C$_{2}$Zr$_{3}$(0001) (space group R$\bar{3}$c), 10.7-Å-thick slab by GGA-PBEsol => surface energy 1.17 J/m2
CoCdAs (space group P4/nmm), (100) surface, 6.0 Å film by GGA-PBE => work function 4.34 eV
CdHgSTe (space group R3m), (11-20) surface, 4.4 Å film by GGA-PBEsol => theoretical band gap 1.57 eV
ordered Al$_{0.375}$Ga$_{0.625}$As (space group Cm) by GFN1-xTB (tight binding) => volume 23.1 Å³/atom
As2Se3 (space group C2/m), sheet, 4 layers by HSE03 => electron affinity 4.44 eV
O$_{3}$Y$_{2}$, (100) surface slab, roughly 11 Å in thickness, outermost O sites occupied by S by WC => electron affinity 3.13 eV
SnBiSbTe4 (space group R3m), sheet, 1 layer by rev-vdW-DF2 => energy of formation -0.18 eV/atom
alpha-V2O5 (space group Pmmn), (010) surface, 17.4 Å film by r²SCAN => ionization energy 6.90 eV